Simulation summary

Compound  Symmetry  System  Theory  Remark  Result
the reactant complex of the gas-phase oxidative addition Ru(C6H6) + PH3 → RuH(C6H6)(PH2)  -  triplet  r²SCAN-D4//ωB97X-D3(BJ) (ωB97X-V for some structures)  not checked against measurements  enthalpy minus the summed enthalpies of the isolated reactants, all at 298 K -173.6 kJ/mol
cubic OsAl  Pm-3m  interstitial Ar atom, most stable site, Ar next to 4 Al and 2 Os, host Os displaced off the lattice sites, Ar taken from Ar gas  r²SCAN+rVV10 on rescaled r²SCAN geometries  not checked against measurements; the small cell strains the interstitial, raising its energy  solution energy E_sol excluding zero-point energy 12.42 eV; E_sol incl. r2SCAN ZPE 12.47 eV
transfer of one oxygen atom from N2O* to the surface, leaving N2*, on Rh(111) initially covered with 1.9 Cp rings/nm²  -  1.57 nm² cell  harmonic transition-state theory on r²SCAN+rVV10//rev-vdW-DF2  the same calculation in rev-vdW-DF2 missed its lab check on clean surfaces' barriers; the slab's lower magnetic state isn't used  log10 kf(200 °C) in s⁻¹ 12.4; log10 kf(300 °C) in s⁻¹ 12.5; log10 kf(400 °C) in s⁻¹ 12.6; log10 of the site-normalized backward rate constant in s⁻¹ at unit coverages, 300 °C -10.1; log10 of the reactive sticking coefficient at 300 °C, neglecting site blocking by the layer 0.0
a single Mn adatom on Cu(100) under 1.5% of biaxial tension  -  -  PBEsol  not checked against measurements  hopping diffusion barrier E_hop along the lowest-barrier direction 0.538 eV; surface exchange barrier 0.732 eV
an antiparallel bilayer of GaSe-type AlS on GaS in AbbA AccA stacking  -  sites lettered from the bottom, anions in capitals, strained to a common lattice  HSE06-D3(BJ) on r²SCAN+rVV10 geometries  not checked against measurements  potential step (top vacuum minus bottom vacuum) 4.4 mV
non-crystalline Ga-Zn oxide of metal composition Ga:Zn = 1:5  -  O atom (bonded to 2 Ga and 2 Zn; to 2 Ga and 1 Zn without the defect; 2.33 Å from the defect) at an O vacancy holding two H (charge +2; as one H on metal and a hydroxyl; the missing O was bonded to 1 Ga and 3 Zn; nearest metals Ga at 1.8 Å, Zn at 1.9 Å, Zn at 2.5 Å, Ga at 3.2 Å and Zn at 3.2 Å)  r²SCAN  such values missed their lab check; a learned potential made the glass  ¹⁷O quadrupolar coupling constant C_Q -3.78 MHz; EFG asymmetry parameter η 0.51
Si(100)-(2×1):H,NH2 (one of each per dimer, NH2 at the same end of every dimer in a row)  -  band of the symmetric N-H stretch of NH2 bonded to Si (4 modes per cell) at the reacting site before the step N-H* + HfCl4 → N-HfCl3* + HCl, 1.2 nm² cell  r²SCAN+rVV10  not checked against measurements  integrated IR absorption intensity per cell, polarised along the surface normal 14 km/mol
intermediate of the gas-phase silylation Mo(CH2CHCH2)Cp(CO)2 + Si2Cl6 → Mo(SiCl3)Cp(CO)2 + SiCl3CH2CHCH2  -  singlet, whose only reacting bonds are the old Mo-C and the new Mo-Si, off the path  PBE0-D3(BJ)//ωB97X-D3(BJ)  not checked against measurements  enthalpy minus the summed enthalpies of the isolated reactants, all at 298 K 76.1 kJ/mol
cubic tungsten mononitride (WN)  Pm-3m  Fe incorporated on the N sublattice, rich limits set by the pure elements or spontaneous vacancies, ignoring other compounds  r²SCAN  not checked against measurements  dissolution energy of Fe from bulk Fe (W-rich) 1.58 eV; dissolution energy of Fe from bulk Fe (N-rich) 2.53 eV
adsorbate-free Ru(0001)  -  band of the bend of CH bonded to two C and Ru (mixed with the C-C stretch of CH bonded to two C and Ru; bend of CH bonded to two C and two Ru; the 3rd highest in wavenumber of 6 such; 2 modes per cell) at the reacting site before the step C5H5* → C5H4* + H* (earlier: Cp is adsorbed alone), 1.0 nm² cell  rev-vdW-DF2  not checked against measurements  integrated IR absorption intensity per cell, polarised along the surface normal 0.4 km/mol
non-crystalline In-Zn oxide of metal composition In:Zn = 5:1  -  O atom (bonded to 4 In at 2.10 to 2.35 Å), defect-free, quenched sample 6  r²SCAN  such values missed their lab check; a learned potential made the glass  ¹⁷O quadrupolar coupling constant C_Q 1.54 MHz; EFG asymmetry parameter η 0.72
one adsorbed Ge atom on an Os(0001) substrate  -  -  r²SCAN+rVV10  -  shortest adatom–Os bond length at the saddle point of the hop with the lowest activation energy 2.48 angstrom; height h at the TS of the most favorable hop, above the top atom of the clean surface 2.03 angstrom; Bader charge at the saddle point of the lowest-barrier hop 0.28 e; Hirshfeld spin moment (absolute value) of the diffusing adatom at the top of the lowest hopping barrier 0.00 μ_B
Mo  Im-3m  ordered alloy with Sn on 1 of 16 Mo sites, neutral Mo15Sn cell of symmetry Pm-3m, in tension along [100], other stresses relaxed  r²SCAN  -  tensile stress (true) at 1% extension 3.24 GPa; tensile stress (true) at 2.5% extension 7.74 GPa; tensile stress (true) at 5% extension 14.3 GPa; tensile stress (true) at 7.5% extension 19.4 GPa; tensile stress (true) at 10% extension 22.8 GPa; tensile stress (true) at 12.5% extension 24.1 GPa
short-circuited TiN(111)/ZrO2(001)/TiN(111) capacitor with a polar Pca2_1 film and Ti-terminated electrodes  -  8 cation planes thick, rock-salt TiN strained to fit the film, abrupt single-domain model, polarization counted from cubic fluorite, with 1/2 O added for each outermost cation at its top interface, polarized away from the top interface  LDA on r²SCAN+rVV10 geometries  not checked against measurements; includes any change in the interface's reconstruction  uncorrected ΔEox (stoichiometric → oxidised interface, vs. O2 at 0 K) -5.86 eV per O added
5-atom tin cluster on oxygen-covered W(110) (1/2 monolayer, three-fold hollows, 2×1)  -  unreacted with the surface  RPBE  the same calculation in r2SCAN+rVV10 missed its lab check; the flat form isn't level  heaped or upright minus flat-lying energy difference 0.40 eV
reaction Ni(iPr-amd)2* → Ni(iPr-amd)* + iPr-amd* on Ni/Si-terminated NiSi(111) precovered with 3.9 Cl per nm²  -  1.54 nm² cell, iPr-amd: N,N'-diisopropylacetamidinate  RPBE//rev-vdW-DF2  the surface itself rearranges; the layer rearranges into a higher form than its reference, and a lower one may exist; an adsorbed state may be short-lived; the saddle has no imaginary mode on a rigid slab; the search may have missed a lower arrangement of the layer; the reactant is unbound in this method, so this means little  activation barrier relative to the adsorbed reactant 0.88 eV